Calculated properties

Compound & Case & Method & Total spin moment ms of the cell [μB] \\
\hline
tetragonal strontium hafnate & Y dopant on a Hf site, 1 in every 6 substituted & WC & 1 \\